First-principles data

At the rev-vdW-DF2 level, the band of the Hf-N stretch of N bonded to two C and Hf (mixed with the torsion of CH3 bonded to N; the lower in wavenumber of 2 such; one mode per cell) at the reacting site after the step Hf(NMe2)4 → Hf(NMe2)3* + NMe2* on p(2×2)-O on Ru(0001) at a quarter monolayer in hcp hollows (1.0 nm² per periodic cell) (remark: the product may have lower forms) shows a mean bond distance of the stretching bonds of 2.076 Å.